DFT results

compound & space group & case & functional & result \\
\hline
cubic Zr$_7$Te & Fm-3m, No. 225 & neutral missing Te atom (v$_{\mathrm{Te}}$), 32-atom cell, Zr-rich & DFT-PBEsol & defect formation enthalpy ΔH$_f$ 3.16 eV \\
rhombohedral AuAg$_4$ & R-3m, No. 166 & - & EAM (force field) & atomic volume 17.0 Å³/atom \\